| crystal | space group | system | theory | remark | result |
|---|---|---|---|---|---|
| amorphous In-Ga-Zn oxide (In:Ga:Zn = 4:1:1) | - | Zn atom (bonded to 4 O; 3.86 Å from the defect) at an O vacancy holding two H (charge 0; as two H on metals; the missing O was bonded to 3 In and 1 Zn; nearest metals In at 2.2 Å, Zn at 2.2 Å, In at 2.3 Å, In at 2.5 Å and Ga at 3.2 Å) | r2SCAN | such values missed their lab check; a learned potential made the glass | nuclear quadrupole coupling constant C_Q of ⁶⁷Zn -26.8 MHz; quadrupolar asymmetry parameter η_Q 0.63 |
| vdW heterostructure of one WS2 layer atop two MoS2 layers stacked AbA BaB AbA | - | stacking order: bottom → top, anions: uppercase, in-plane lattices: strained to match | rev-vdW-DF2 | not checked against measurements; this method probably binds layers somewhat too strongly | areal binding energy per interlayer interface 22.77 meV/Å^2 |
| O vacancy filled by one H in amorphous In-W-Zn oxide, In:W:Zn atomic ratio 3:1:2 | - | mean of the values at the individual sites | HSE06 (relaxed in HSE06) | a learned potential made the glass; not checked against measurements; the RPA puts such levels lower in energy; single trapped electrons weren't searched, and may be lower in hybrids; at some sites another trap is over 1 eV lower | (+/−) transition level below the conduction band -0.12 eV; (+1/-1) charge transition level below the conduction band minimum, after any downhill hop in each charge state -0.32 eV |
| Na on Ru's site in amorphous Ru80P20 | - | mean over sites | r2SCAN | not checked against measurements; a learned potential made the glass; only 2 sites gave a value; sites were chosen for an easy hop of the host's atom | dopant–vacancy pair binding energy, adjacent Ru vacancy, positive if attractive 0.38 eV |
| monoclinic HfO2 | P21/c | interstitial Fe, net spin 3 μB at charge +1 and 2 μB at charge 0 | HSE06 | a lower electronic state was found; the carrier changes its orbital on the way; a real capture probably passes through an excited state; one vibration describes it poorly; from an extrapolated curve; such barriers missed their lab check, and real ones can be far lower | classical activation energy for electron capture at charge +1, from the CC diagram 0.04 eV |
| W on Si's site near the interface of SiO2 on Si(001) (model 3) | - | at a depth of 1.4 Å in amorphous SiO2 from interface 2, 4-fold coordinated by O | HSE06 | one site in one model; one charge is only metastable; a lower electronic state wasn't relaxed; not converged with the cell's size; this method missed its lab check | vertical transition level relative to the Si valence band maximum, q = +2 → +1 -0.17 eV; Franck-Condon relaxation energy in charge state +1 after the vertical transition from +2 0.58 eV; ΔQ = (Σ m_i ΔR_i²)^½ between charge states +2 and +1 3.3 amu^½ Å |
| product complex of the gas-phase ligand exchange TiHCpCl2 + AlH3 → TiH2CpCl + AlH2Cl | - | 2S+1 = 1 | ωB97X-D3(BJ) | - | S − ΣS(free reactants) at 298 K, 1 bar -156.2 J/(mol K); length of the additional Ti-Al bond between the two reactants 2.69 Å; Mayer bond order for the additional inter-reactant Ti-Al bond 0.44; length of the additional Ti-H bond between the two reactants 1.84 Å; Mayer bond order for the additional inter-reactant Ti-H bond 0.43; Hirshfeld charge of the first reactant fragment -0.06 e |
| a shorted capacitor of polar (Pca21) Hf0.5Zr0.5O2 (111) between Ir(111) electrodes | - | 6 cation planes thick, ordered alloy, fcc Ir strained to fit the film, abrupt single-domain model, polarization counted from cubic fluorite, with 1/2 H added for each outermost cation at its top interface | TASK on r2SCAN+rVV10 geometries | not checked against measurements; such voltages were far off in lab checks, mostly with the wrong sign | built-in bias from the top-minus-bottom electron barrier difference at zero electric displacement -0.07 V |
| gaseous GeH(OH) | - | name: hydrido(hydroxo)germanium | binary-encounter-Bethe (BEB) theory on G0W0 levels//ωB97X-D3(BJ) | this method missed its lab check | maximum total electron-impact ionization cross section 6.11 Å² |
| diamond cubic Si | #227 | substitutional Au atom complexed with the vanadium interstitial, charge 0, spin 1, about C3v symmetry, nucleus: Si with 4 Si at 2.36 to 2.42 Å and 1 V at 2.74 Å, 2.74 Å from the atom with the most spin, mean of 3 alike | HSE06 | the isotropic part lacks core polarization | ²⁹Si principal hyperfine coupling constant (smallest in magnitude) -4.38 MHz; ²⁹Si hyperfine parameter A_2 (principal values ordered by magnitude) 7.92 MHz; largest-magnitude principal value of the ²⁹Si hyperfine tensor 8.82 MHz |
| a-In–Ga–Zn–O with cation ratio In:Ga:Zn = 1:3:6 | - | O atom (bonded to 2 Ga and 2 Zn; 2.95 Å from the defect) at interstitial H (charge +1; as a hydroxyl; nearest metals Zn at 2.5 Å, Ga at 2.7 Å, In at 2.8 Å, Zn at 3.0 Å and Zn at 3.1 Å) | LAK on r2SCAN geometries | such values missed their lab check; a learned potential made the glass; the sign means little, as η is near 1 | C_Q(¹⁷O) -3.28 MHz |
| BN | F-43m | Ni on B's site, charge +1, spin 1, about Cs symmetry, nucleus: N with 4 B at 1.55 to 1.57 Å, 3.97 Å from the atom with the most spin, mean of 2 alike | DD-PBE0 on HSE06 geometries | - | isotropic hyperfine parameter A_iso of ¹⁴N 2.22 MHz; axial part b of the ¹⁴N hyperfine interaction (A∥ = a_iso + 2b) 0.71 MHz; ¹⁴N nuclear quadrupole coupling constant -0.20 MHz; Voronoi spin population of the atom 0.020 electrons |
| glassy Ga2O3 | - | O atom (bonded to 3 Ga; 3.15 Å from the defect) at an O vacancy holding two H (charge 0; as two H on metals; the missing O was bonded to 3 Ga; nearest metals Ga at 1.9 Å, Ga at 2.2 Å, Ga at 2.6 Å, Ga at 2.7 Å and Ga at 2.9 Å) | LAK on r2SCAN geometries | such values missed their lab check; a learned potential made the glass | C_Q(¹⁷O) 4.50 MHz |
| elementary step MoOCl4* → MoCl4* + O* on CO-covered Mo(110) with 10.7 preadsorbed CO per nm² | - | 1.12 nm² of surface per periodic cell | optB88-vdW//rev-vdW-DF2 | this method puts whole depositions too far uphill; a pose with a barely broken bond is lower; an adsorbed state may be short-lived; it may split as it lands; a ligand has nearly left the adsorbed molecule | reaction energy at infinite separation of the adsorbed species -1.34 eV |
| In-Zn-O in the amorphous phase (In:Zn at. ratio 1:1) | - | In atom (bonded to 4 O at 2.06 to 2.11 Å), quenched, defect-free, sample ID 6 | LAK on r2SCAN geometries | such values missed their lab check, which had only other elements; a learned potential made the glass | ¹¹⁵In C_Q 351 MHz |
| oxygen vacancy occupied by one hydrogen atom in low-density amorphous InGaZnO4 (ρ = 5.53 g/cm³) | - | mean of the values at the individual sites | HISS + transition-state theory with r2SCAN prefactors | a learned potential made the glass; not checked against measurements | lg(k/s⁻¹) for the lowest-barrier H jump from metal to metal at 100 °C in charge state +1 -6.9; lg(k/s⁻¹) for the lowest-barrier H jump from metal to metal at 250 °C in charge state +1 -1.0; lg(k/s⁻¹) for the lowest-barrier H jump from metal to metal at 400 °C in charge state +1 2.2 |
| a-In–Ga–Zn–O with cation ratio In:Ga:Zn = 3:1:1 | - | O atom (bonded to 3 In and 1 Zn; 3.13 Å from the defect) at an O vacancy with one H 2.9 Å away (charge -1; as H on metal; the missing O was bonded to 2 In, 1 Ga and 1 Zn; the metals nearest to the vacant site are In at 1.4 Å, Ga at 1.7 Å, In at 2.5 Å, Zn at 2.5 Å and In at 3.6 Å) | HSE06 on r2SCAN geometries | such values missed their lab check; a learned potential made the glass; metals trap two of the electrons, and in HSE06 such forms are almost never as stable as charge +1 | C_Q(¹⁷O) 2.60 MHz |
| tetragonal SrTiO3 | - | Re_{Ti}, charge 0, spin 3/2, about C4h symmetry, nucleus: Re with 6 O at 1.99 Å, part of the defect and with the most spin | HSE06 | transition-metal guests' couplings missed their lab check; some of the distortion may be the host's own; the orbital term is left out, and may be large | anisotropic ¹⁸⁷Re hyperfine constant b (A∥ = a + 2b) -0.16 MHz |
| gas-phase ligand exchange between RhF6 and SiH2I2 to form RhF5I and SiH2FI | - | - | ωB97X-D3(BJ) | spin-contaminated; a ground state's spin is unsure | entropy change of the reaction at 298 K and 1 bar 25.2 J/(mol K); zero-point energy correction to the reaction enthalpy -1.6 kJ/mol |
| O vacancy filled by one H in amorphous In-Al-Zn oxide, In:Al:Zn atomic ratio 3:1:2 | - | average over sites, Fermi energy at the conduction band bottom, with respect to ½O2 and ½H2 | HISS | a learned potential made the glass; not checked against measurements; some of its traps are shallow in r2SCAN, and may ionise in a larger cell; at some sites another trap is over 1 eV lower | E_f (q = -1) 4.45 eV |
| a-In–Ga–Zn–O with cation ratio In:Ga:Zn = 2:1:3 | - | O atom (bonded to 1 In, 1 Ga and 1 Zn at 1.85 to 2.16 Å), quenched, defect-free, sample ID 5 | LAK on r2SCAN geometries | such values missed their lab check; a learned potential made the glass | C_Q(¹⁷O) 4.79 MHz |
| amorphous Ga-Zn oxide (Ga:Zn = 1:1) | - | O atom (bonded to 1 Ga and 2 Zn at 1.82 to 2.04 Å), defect-free, quenched sample 7 | LAK on r2SCAN geometries | such values missed their lab check; a learned potential made the glass | C_Q(¹⁷O) 4.92 MHz |
| MeCp overlayer on Ir(100) | - | 1.86 nm² of surface per periodic cell | RPBE//rev-vdW-DF2 | not checked against measurements | integral formation energy per adsorbate at 0.5 nm⁻², CH4(g)/H2(g) references 5.55 eV; integral formation energy per adsorbate at 1.1 nm⁻², CH4(g)/H2(g) references 5.63 eV; integral formation energy per adsorbate at 1.6 nm⁻², CH4(g)/H2(g) references 5.70 eV; integral formation energy per adsorbate at 2.1 nm⁻², CH4(g)/H2(g) references 5.79 eV; integral formation energy per adsorbate at 2.7 nm⁻², CH4(g)/H2(g) references 5.99 eV |
| zinc-blende GaAs | - | S_{As}–V_{Ga} complex, charge state 0, S = 1, approximately Cs symmetry | DD-PBE0 on HSE06 geometries | the ground state is unsure | total spin population on the As atoms 1.66 electrons; total spin population on the Ga atoms 0.32 electrons; total spin population on the S atoms 0.01 electrons |